{"compound": "4H-silicon carbide", "space_group": "No. 186", "system": "I dopant on a C site (I_C), 4H host, defect with net charge +3 on the hexagonal carbon lattice site", "method": "PBEsol (partly with r²SCAN force constants) + T-matrix", "remark": "not checked against measurements; the defect's scattering is probably a little low; a weak resonance can come from the cell's size; from a small supercell, whose images affect the defect strongly", "resonance frequency for phonon scattering [THz]": 3.7}